Compound & Space group & Case & Functional & Remark & Result \\
\hline
C6H6 & Pbca & +0.75% biaxial strain in the (010) plane & r2SCAN+D3(BJ) & - & hole mass (harmonic mean over directions) 2.401 m_e; energy relative to the unstrained cell 0.067 meV/atom; mean in-plane stress, positive in tension 0.086 GPa \\
ordered Cd0.2Zn0.8Se0.6Te0.4 & Cm & - & LDA & doubtful & hole mass (harmonic mean over directions) 0.151 m_e \\
CO2 & Pbcn & at 3 GPa & r2SCAN-L & doubtful & hole mass (harmonic mean over directions) 2.655 m_e \\
BAlN2 & Pca21 & - & LDA & - & hole mass (harmonic mean over directions) 0.649 m_e \\